First-principles data

r²SCAN molecular dynamics run on InGaAs2, lattice As atom given an initial recoil energy, zinc blende with CuAu ordering, recoil atom bonded to 2 Ga and 2 In, 144-atom cell, T = 0 K, recoil about 3° off [1-1-1], 66° away from the closest nearest-neighbour bond direction, passing 2.3 Å from the As atom 3.7 Å ahead finished: maximum PKA displacement at a recoil energy of 6.91 eV = 2.64 angstrom, maximum PKA displacement at a recoil energy of 8.29 eV = 2.96 angstrom, maximum PKA displacement at a recoil energy of 9.95 eV = 3.67 angstrom, maximum PKA displacement at a recoil energy of 10.9 eV = 6.20 angstrom, maximum PKA displacement at a recoil energy of 11.9 eV = 6.27 angstrom
r²SCAN molecular dynamics run on GaSb in F-43m, No. 216, lattice Ga atom given an initial recoil energy, struck atom bonded to 4 Sb, 144 atoms per cell, 0 K, momentum transfer along [-1 -0.72 0.65], 11° off the direction to a bonded atom, Sb lying 2.6 Å downrange at a lateral offset of 0.5 Å (remark: the pseudopotentials are a few % off in the closest collision) finished: maximum PKA displacement at a recoil energy of 14.3 eV = 3.37 angstrom, maximum PKA displacement at a recoil energy of 15.7 eV = 4.30 angstrom